Simulation summary

CoRe2ScB3 (No. 63), (130) facet / r²SCAN / WF 4.51 eV